cubic Zr₆PtPd [Pm3̄], neutral zirconium-on-platinum antisite, 32-atom cell / MS0 / electronic DOS in a window of about ±0.4 eV centered on the Fermi energy 1.146 states/eV per atom
orthorhombic WMoRu₅Co [Amm2], gallium-on-cobalt substitution, 1 in 4 / r2SCAN meta-GGA / electronic DOS in a window of about ±0.4 eV centered on the Fermi energy 0.781 states/eV per atom